CeNi4B [P6/mmm] by PBE → bulk elastic modulus 158 GPa